Calculated properties

## LuF₃ in P3̄m1, no. 164, (112̄0) face, 7.7 Å film
PBEsol results
EA: 1.97 eV